Calculated properties

DFT (PBEsol) predicts that Ti3SeS2 (Cm) (+1.6% uniaxial strain along [100], other dimensions held) has a mean distance to the nearest neighbour of 2.460 Å, a shortest distance from S to its first shell of neighbours of 2.423 Å and a longest distance from S to its first shell of neighbours of 2.543 Å.
r2SCAN meta-GGA gives tetragonal Co2Cu4PdPt (P4mm) a density of states within about 0.2 eV of the Fermi level of 0.587 states/eV per atom, a spin polarisation near the Fermi level of -45.15 % and a largest spin moment on one atom of 2.030 μB.
PW91 gives rock-salt InN (Fm-3m) (+1.6% biaxial strain in the (001) plane) (remark: doubtful) a density of states within about 0.2 eV of the Fermi level of 0.022 states/eV per atom.
HSE06 hybrid DFT predicts that monoclinic Cd3MgTe4 (Pm) has a calculated band gap of 1.94 eV.
DFT (PBE) gives monoclinic AgW3 (P2/m) (under uniaxial strain of -2% in the [010] direction) a volume of 16.4 Å³ per atom.
rigid-ion Morse (force field) gives trigonal Mg2O3Zn (P3m1) ((0001) in-plane biaxial strain of +0.8%) a volume of 11.9 Å³ per atom.
DFT (PBE) predicts that trigonal F6ScY (P-3m1) (remark: doubtful) has a hole mass (harmonic mean over directions) of 3.024 m_e.
DFT (PBEsol) gives tetragonal GeHfO8Si2 (I-4m2) a formation energy of -2.59 eV per atom.